Task: estimate the rVV10 result for Cl4GaOTa [C2, #5].
Answer: ΔE<sub>f</sub> -1.71 eV per atom

Task: estimate the DFT-LDA result for CsAlTe<sub>2</sub> [C2] (remark: doubtful: it includes the strain energy of another functional's geometry).
Answer: ΔE<sub>f</sub> -0.77 eV per atom